Simulation summary

r2SCAN+rVV10 gives rubidium plutonium hafnium telluride (Rb3Pu2HfTe6) (C2/m) an electronic DOS at the Fermi energy of 0.70 per eV per atom.